[r²SCAN+rVV10 with HSE06 band edges] cubic La(111) on top of hexagonal WSe2(0001), lattice match 2 (remark: this method failed a lab check: a barrier's change between two metals on one substrate): n-type barrier height = 0.430 eV, p-type barrier height = 0.985 eV
[r²SCAN+rVV10] tetragonal TiAlN2(001) [rock salt (100)] deposited on tetragonal Cu2CdSnS4(001): d_min (film–substrate) = 2.24 Å, interface dipole = -2.29 eV
[r²SCAN with HSE06 band edges] ReSi on Si(111): n-type barrier height = 0.395 eV, p-type barrier height = 0.724 eV
[DFT-r2SCAN] orthorhombic Ca1 O4 Sc2 (Pnma): optical dielectric constant calculated with r2SCAN = 4.21
[DFT-r2SCAN] Na–ZnTe(110) interface: interfacial energy = -2.95 J/m²
[r²SCAN+rVV10 with HSE06 band edges] orthorhombic OsAs2(010)/monoclinic Ga4GeO8(20-1) heterointerface, lattice match 2: valence band discontinuity ΔE_v (positive if higher in OsAs2) = 2.84 eV, conduction band discontinuity ΔE_c (positive if higher in OsAs2) = -0.150 eV
[r²SCAN+rVV10] Cc Cu2GeS3(010) on Fm-3m GeTe(110), fit 2: work of separation W_sep = 0.419 J/m², d_min (film–substrate) = 2.44 Å, interface dipole = 0.242 eV
[r²SCAN+rVV10] rhombohedral Ti2O3(0001) deposited on tetragonal CdZnTe2(100) [zincblende (110)]: d_min (film–substrate) = 2.74 Å, interface dipole = -0.521 eV